Simulation summary

| crystal | system | method | remark | lattice thermal conductivity at room temperature for a defect concentration of 1 × 10¹⁷ cm⁻³ [W m-1 K-1] | phonon thermal conductivity at room temperature and a defect density of 1 × 10¹⁸ cm⁻³ [W m-1 K-1] | kL (300 K, defect conc. 1e19 cm⁻³) [W m-1 K-1] | κ_latt(300 K) at a defect concentration of 1×10²⁰ cm⁻³ [W m-1 K-1] |
|---|---|---|---|---|---|---|---|
| 4H-SiC | aluminum at the carbon position, 4H polytype, C(h) site, q = -1, no phonon-carrier scattering, directionally averaged | HSE06 (partly with r2SCAN force constants) + T-matrix and Boltzmann transport | the same calculation in r2SCAN missed its lab check on dopants that give free carriers; the defect's scattering is probably a little low; from a small supercell, whose images affect the defect strongly | 470 | 456 | 376 | 215 |